First-principles data

CSi5 in P3m1, neutral Si vacancy (VSi) (site 1 of 5), 24-atom cell / SCAN (remark: doubtful) / DOS within ~0.4 eV of EF 0.222 states/eV per atom
Pt2Ni6GeSi7 in Pm / DFT-r2SCAN / DOS within ~0.4 eV of EF 0.279 states/eV per atom